Calculated properties

With GGA-PBEsol, we obtain for MoPt (space group Pmma) a cell volume per atom of 15 Å³ per atom.
Calculations on ZrMo2N3 (space group P-6m2) with GGA-PBEsol yield an enthalpy of formation of -0.8 eV atom⁻¹.
With r²SCAN, we obtain for Mn3Fe2 (space group P4/mmm) (remark: doubtful: it relaxed to a cell whose proportions differ from the given one's by over 8%) a cell volume per atom of 13 Å³ per atom.
With r²SCAN, we obtain for TiPt2Cu (space group I4/mmm) (remark: without LO-TO splitting) a top zone-centre optical mode of 238 cm^-1.